Calculated properties

HgBiSbS4 [C2/m, no. 12] by r²SCAN+rVV10 → in-plane electron effective mass 0.37 m₀, electron density-of-states effective mass 0.35 m₀, effective DOS N_c (T = 300 K) 5.2e+18 per cm³, energy distance from the lowest conduction band to the next 0.42 eV, effective mass of a hole (m*_h) 0.57 m₀, in-plane hole effective mass m*_h,∥ 0.41 m₀
Ca3NpPu2N6 [C2/m] by r2SCAN meta-GGA → plasma frequency 0.31 eV, √⟨v_F²⟩ 0.97 ×10⁵ m/s, product of electrical resistivity ρ and carrier mean free path λ 532 ×10⁻¹⁶ Ω m², lowest plasma frequency ω_p 0.22 eV, maximum plasma energy ħω_p 0.43 eV, product of bulk resistivity and mean free path (ρ_0λ) along the optimal axis 289 ×10⁻¹⁶ Ω m²
Tc2PdCsO8 [C2/m, no. 12] by r2SCAN meta-GGA → average Bader volume of Cs 36.3 Å3, average Bader volume of Pd 15.7 Å3, average Bader volume of Tc 11.7 Å3, average Bader volume of O 17.3 Å3
CoLaGe [P4/nmm, no. 129] by r²SCAN + spin-orbit coupling → orbital moment μ_L of La for spins parallel to [1 −1 0.21] -0.005 μB, orbital moment μ_L of Co for spins parallel to [1 −1 0.21] 0.069 μB, orbital magnetic moment of lanthanum with spins along [110] -0.006 μB, orbital magnetic moment of cobalt with spins along [110] 0.070 μB